First-principles data

When a complex of a C-for-O substitution and a La-for-Hf substitution in baddeleyite-type HfO₂ (charge -2, spin 1/2, on the O site with 4 Hf at a mean 2.20 Å, about C1 symmetry, nucleus: O with 4 Hf at 2.09 to 2.34 Å, 2.65 Å from the atom with the most spin) is calculated with PBEsol on HSE06 geometries (remark: the sign means little, as η is near 1), the ¹⁷O quadrupolar coupling constant C_Q is -0.88 MHz.

We ran PBEsol on HSE06 geometries on Os on Al's site in alpha-Al2O3 [R-3c] (charge +1, spin 1, about C1 symmetry, nucleus: O with 3 Al at 1.90 to 2.07 Å and 1 Os at 1.98 Å, 1.98 Å from the atom with the most spin) (remark: not fully relaxed; the sign means little, as η is near 1) and found that its ¹⁷O quadrupolar coupling constant C_Q is 2.76 MHz.

When a complex of a Ca-for-Zr substitution and a Ta-for-Zr substitution in m-O₂Zr (charge 0, spin 1/2, about C1 symmetry, nucleus: O with 2 Zr at 2.13 to 2.22 Å and 1 Ca at 2.28 Å, with the most spin) is calculated with r2SCAN on HSE06 geometries (remark: this charge is never the stable one), the ¹⁷O quadrupolar coupling constant C_Q is -13.5 MHz and the Voronoi spin population of the atom is 0.757 electrons.

We ran DD-PBE0 on HSE06 geometries on a complex of an Al-for-Zr substitution and an O-site vacancy in ordered Hf₀.₅Zr₀.₅O₂ [#7] (polar orthorhombic phase, Hf and Zr in alternate (001) planes, charge 0, spin 1/2, on the O site with 2 Hf and 2 Zr at a mean 2.19 Å, about C1 symmetry, nucleus: O with 2 Hf at 2.11 to 2.19 Å and 2 Zr at 2.19 to 2.36 Å, 4.11 Å from the atom with the most spin) (remark: the sign means little, as η is near 1) and found that its ¹⁷O quadrupolar coupling constant C_Q is 1.25 MHz.

We ran r2SCAN on HSE06 geometries on a complex of a Fe-for-Ga substitution and a Li-for-Ga substitution in monoclinic Ga₂O₃ (charge -1, spin 2, on the Ga site with 4 O at a mean 1.84 Å and the Ga site with 6 O at a mean 2.00 Å, about C1 symmetry, nucleus: O with 2 Ga at 1.86 to 1.94 Å and 1 Fe at 1.95 Å, 1.95 Å from the atom with the most spin) and found that its ¹⁷O quadrupolar coupling constant C_Q is 4.25 MHz and its Voronoi spin population of the atom is 0.160 electrons.